Computed values

Task: estimate the DFT (LDA) result for monoclinic Hf0.5Zr0.5O2 (P21/c) alloyed with Al and Ta at 12.5% and 12.5% of the metal sites, respectively (σ = 0, single SQS configuration, Hf12Zr12Al4Ta4O64).
Answer: average clamped static dielectric constant 19.1, lowest principal static κ at fixed strain 15.9, second-largest principal static permittivity at constant strain 20.0 and greatest principal value of the static relative permittivity tensor at zero strain change 21.5

Task: estimate the r²SCAN+rVV10 result for a slab model of the monoclinic HfO2 (111) surface (P21/c, free-standing, 2 cation layers) (adsorbate density 4 H2O/49 Å² on each face) (remark: not checked against measurements).
Answer: excess energy over the bulk monoclinic (P21/c) polymorph and free H2O molecules at 0 K -125.7 meV per cation

Task: estimate the ωB97M-V//ωB97X-D3(BJ) result for the gas-phase dissociation CrO2Me2⁺ (rearranged) → CrO2Me + CH3⁺ (remark: not checked against measurements; unsure, as CCSD(T) disagrees; the double hybrid and the other functionals disagree).
Answer: fragmentation energy at 0 K 3.93 eV

Q: What does PBE0-D3(BJ)//ωB97X-D3(BJ) give for the gas-phase dissociative electron attachment e⁻ + CuCp(SMe2) → CuCp⁻ + Me2S (remark: not checked against measurements; a structure keeps a stray imaginary mode)?
A: The thermochemical threshold Eth(0 K) is 0.81 eV.

Task: estimate the ωB97M-V//r²SCAN+rVV10 result for aniline adsorbed on α-cristobalite SiO2(101) surface with 4.9 Cl atoms per nm² (1.63 nm² periodic slab model) (remark: not checked against measurements).
Answer: energy change on adsorption of the intact molecule (negative if bound) -0.47 eV

Task: estimate the r²SCAN ΔSCF on r²SCAN+rVV10 geometries result for an N atom (in C7H18NSi, which has no bond to the surface; bonded to H, 2 C and Si; donating an H bond to O) of reacted trimethyl(pyrrolidino)silane (turned into C7H18NSi (with H from the slab, with no bond to the surface)) on fully oxygen-covered TiN(111), with the O adatoms extending the N sublattice and a third of them carrying H (adsorbed at a surface density of 1.08 × 10¹⁴ per cm²) (remark: not checked against measurements; an idealized termination; other products may be lower; the hole is probably overscreened in this small cell; a charge-transfer final state, so the main line may lie higher).
Answer: core-level N 1s binding-energy shift (relative to N bonded to 2 C and Si in gaseous SiMe3(NC4H8), after adding the adsorbate-free surface's work function) 2.04 eV and final-state (screening) part of the N 1s shift (relative to N bonded to 2 C and Si in gaseous SiMe3(NC4H8), after adding the adsorbate-free surface's work function) -1.33 eV

Task: estimate the ωB97M-V//r²SCAN+rVV10 result for the etch reaction ScF3(s) + NH3(g) → ScF3(NH3)(g) of bulk ScF3 [Pm-3m] (remark: only r2SCAN+rVV10 has a lab check's verdict).
Answer: net reaction energy per atom removed 2.30 eV

Task: estimate the LC-ωPBE-D3(BJ)/SMD//B3LYP-D4 result for the aqueous cleavage of the Zn-O bond of Zn(OH)(H2O)2-OZn(OH)(H2O)2 (a cluster model of an oxide of In, Ga, Zn or Sn, such as IGZO or ITO) by HO2⁻ (keeping its O-O bond) (3 additional explicit water molecules, 1 M etchant, pathway in which the metal first binds the incoming group) (remark: this method missed its lab check; the metal has fewer neighbors than in many solids, so may react far more easily than its film; the metal may hold too few waters; ωB97M-V's barriers on metals are below measured ones; forms with a further bridge, which can be much lower, were left out).
Answer: free energy of activation ΔG_act (25 °C, max. rise from reactants or any prior minimum) 24.3 kJ mol⁻¹ and log10 of the pseudo-first-order Eyring rate constant per bond in s⁻¹ at 25 °C and 1 mol/L etchant 8.5

Task: estimate the DFT (r2SCAN) result for an O atom (bonded to 3 Ga and 1 Zn; 3.63 Å from the defect) at interstitial H (charge +1; as a hydroxyl; nearest metals Zn at 2.2 Å, Zn at 2.4 Å, Zn at 2.5 Å, Ga at 2.7 Å and Zn at 2.9 Å) in a-Ga-Zn-O (cation ratio Ga:Zn = 2:1) (remark: not checked against measurements; a learned potential made the glass; without the cell's charged background, about 0.2 eV higher per unit of positive charge; with the core hole its sign may differ).
Answer: initial-state O 1s binding energy relative to the average for oxygen in the defect-free film 0.20 eV and O 1s binding energy shift in the initial-state approximation, relative to the same atom without the defect 0.13 eV

Q: What does hybrid DFT (HSE06) give for a P-on-O substitution in MgO (Δμi = 0 for all elements, relative to the elemental phases) (remark: not checked against measurements)?
A: The formation energy with the Fermi level at midgap is 9.97 eV, the preferred defect charge q with the electron chemical potential at mid-gap is -1 e, the formation energy E_f of the defect with charge +3 for a Fermi level at the top of the valence band is 3.74 eV, the formation energy E_f of the defect with charge +1 for a Fermi level at the top of the valence band is 7.94 eV, the formation energy E_f of the defect with charge 0 for a Fermi level at the top of the valence band is 10.11 eV and the formation energy E_f of the defect with charge -1 for a Fermi level at the top of the valence band is 13.24 eV.

Q: What does DFT (r2SCAN) give for selenium impurity at the CSL Σ5 (210)[001] symmetric tilt boundary in fcc copper (solute coverage of one atom per 0.86 nm²) (remark: not checked against measurements)?
A: The FS segregation energy with the solute in its most stable site on either fracture surface, substitutional site in bulk Cu as zero (negative = bound) is -2.89 eV.

Task: estimate the DFT (LDA) result for wz-GaN with O impurities on 12.5% of anion lattice sites, compensated by vacancies on 4.17% of cation lattice sites (Ga46N42O6 supercell, cell shape and volume relaxed to zero stress) (remark: not checked against measurements).
Answer: vL along c at constant D 7.83 km s⁻¹